* InGaAs (In fraction 0.625)/InP interface, coherently strained to (001)-oriented InP: HSE06 with spin–orbit coupling conduction-band edge of the second layer above that of the first layer 0.377 eV, valence-band edge of the first layer above that of the second layer 0.472 eV, computed bandgap of the first layer 0.536 eV, computed bandgap of the second layer 1.384 eV
* SiSn (Sn fraction 0.03125)/SiGe (Ge fraction 0.75) interface, coherently strained to (110)-oriented Si<sub>0.25</sub>Ge<sub>0.75</sub>: HSE06 with spin–orbit coupling conduction-band edge of the second layer above that of the first layer 0.429 eV, valence-band edge of the first layer above that of the second layer -0.374 eV, computed bandgap of the first layer 0.888 eV, computed bandgap of the second layer 0.943 eV
* InGaAs (In fraction 0.375)/InAsP (P fraction 0.9375) interface, coherently strained to (110)-oriented In<sub>0.375</sub>Ga<sub>0.625</sub>As: HSE06 with spin–orbit coupling conduction-band edge of the second layer above that of the first layer 0.255 eV, valence-band edge of the first layer above that of the second layer 0.338 eV, computed bandgap of the first layer 0.751 eV, computed bandgap of the second layer 1.344 eV
* GaAsSb (Sb fraction 0.6875)/InAs interface, coherently strained to (001)-oriented GaAs<sub>0.3125</sub>Sb<sub>0.6875</sub>: HSE06 with spin–orbit coupling conduction-band edge of the second layer above that of the first layer -0.675 eV, valence-band edge of the first layer above that of the second layer 0.386 eV, computed bandgap of the first layer 0.605 eV, computed bandgap of the second layer 0.317 eV